Calculated properties

RbScO2 (space group P63/mmc), gap: G0W0 / the Bethe-Salpeter equation (on r2SCAN's bands) / binding energy of the lowest singlet exciton by the Bethe-Salpeter equation 0.749 eV / height of the first bright exciton above the lowest singlet 50 meV / separation of the lowest singlet from the first that isn't dark 50 meV / total oscillator strength of the first bright exciton 1.41 per nm³ / best-polarised oscillator strength of the first bright exciton 2.1 per nm³ / height of the lowest singlet exciton above the lowest triplet 169.5 meV
cubic RhHg2 (space group Fm-3m) / anisotropic Eliashberg theory in PBEsol / superconducting temperature by anisotropic Eliashberg theory 0.0 K